Calculated properties

r2SCAN meta-GGA run on GaSi3C3N (Pm), at 600 K finished: force from third-order IFCs as % of that from second-order IFCs at classical thermal displacements = 15, percent of heat-carrying phonon scattering due to four-phonon processes = 4, coherence contribution to lattice thermal conductivity in percent = 0.00
r2SCAN meta-GGA run on cubic Hg3OCl4 (No. 198), at 300 K finished: force from third-order IFCs as % of that from second-order IFCs at classical thermal displacements = 22, percent of heat-carrying phonon scattering due to four-phonon processes = 20, coherence contribution to lattice thermal conductivity in percent = 44
r2SCAN+U run on MgFeSiO4 olivine, at 600 K finished: force from third-order IFCs as % of that from second-order IFCs at classical thermal displacements = 20, percent of heat-carrying phonon scattering due to four-phonon processes = 11, coherence contribution to lattice thermal conductivity in percent = 21
r2SCAN+rVV10 run on La2YScSe6 (P21/c), at 600 K finished: force from third-order IFCs as % of that from second-order IFCs at classical thermal displacements = 26, percent of heat-carrying phonon scattering due to four-phonon processes = 22, coherence contribution to lattice thermal conductivity in percent = 38
r2SCAN meta-GGA run on FeU2S5 (C2/c), at 600 K finished: force from third-order IFCs as % of that from second-order IFCs at classical thermal displacements = 24, percent of heat-carrying phonon scattering due to four-phonon processes = 9, coherence contribution to lattice thermal conductivity in percent = 23
r2SCAN+rVV10 run on monoclinic Ba2GaSbO (No. 11), at 600 K finished: force from third-order IFCs as % of that from second-order IFCs at classical thermal displacements = 30, percent of heat-carrying phonon scattering due to four-phonon processes = 12, coherence contribution to lattice thermal conductivity in percent = 10
r2SCAN+rVV10 run on orthorhombic Ba2SnSb2 (No. 36), at 300 K finished: force from third-order IFCs as % of that from second-order IFCs at classical thermal displacements = 21, percent of heat-carrying phonon scattering due to four-phonon processes = 6, coherence contribution to lattice thermal conductivity in percent = 8
r2SCAN meta-GGA run on orthorhombic Cu2HgGeSe2S2 (No. 42), at 300 K finished: force from third-order IFCs as % of that from second-order IFCs at classical thermal displacements = 23, percent of heat-carrying phonon scattering due to four-phonon processes = 27, coherence contribution to lattice thermal conductivity in percent = 8
r2SCAN meta-GGA run on orthorhombic Sm2SnS5 (No. 55), at 300 K finished: force from third-order IFCs as % of that from second-order IFCs at classical thermal displacements = 17, percent of heat-carrying phonon scattering due to four-phonon processes = 4, coherence contribution to lattice thermal conductivity in percent = 6
r2SCAN meta-GGA run on MgSiO3 (Pbcn), at 300 K finished: force from third-order IFCs as % of that from second-order IFCs at classical thermal displacements = 13, percent of heat-carrying phonon scattering due to four-phonon processes = 9, coherence contribution to lattice thermal conductivity in percent = 16
r2SCAN meta-GGA run on triclinic ZnTaO3F (No. 2), at 300 K finished: force from third-order IFCs as % of that from second-order IFCs at classical thermal displacements = 15, percent of heat-carrying phonon scattering due to four-phonon processes = 18, coherence contribution to lattice thermal conductivity in percent = 14
r2SCAN+rVV10 run on tetragonal ordered GaSb0.75As0.25 (No. 121), at 300 K finished: force from third-order IFCs as % of that from second-order IFCs at classical thermal displacements = 17, percent of heat-carrying phonon scattering due to four-phonon processes = 12, coherence contribution to lattice thermal conductivity in percent = 1
r2SCAN+U run on monoclinic Mn3Cr3O8 (No. 12), at 300 K finished: force from third-order IFCs as % of that from second-order IFCs at classical thermal displacements = 16, percent of heat-carrying phonon scattering due to four-phonon processes = 4, coherence contribution to lattice thermal conductivity in percent = 1
r2SCAN meta-GGA run on hexagonal Sr3V2O3S4 (No. 173), at 300 K finished: force from third-order IFCs as % of that from second-order IFCs at classical thermal displacements = 17, percent of heat-carrying phonon scattering due to four-phonon processes = 11, coherence contribution to lattice thermal conductivity in percent = 17
r2SCAN meta-GGA run on L10 NiCu (No. 123), at 300 K finished: force from third-order IFCs as % of that from second-order IFCs at classical thermal displacements = 17, percent of heat-carrying phonon scattering due to four-phonon processes = 13, coherence contribution to lattice thermal conductivity in percent = 1
r2SCAN+U run on orthorhombic Y2CrSbO7 (No. 74), at 600 K finished: force from third-order IFCs as % of that from second-order IFCs at classical thermal displacements = 18, percent of heat-carrying phonon scattering due to four-phonon processes = 20, coherence contribution to lattice thermal conductivity in percent = 34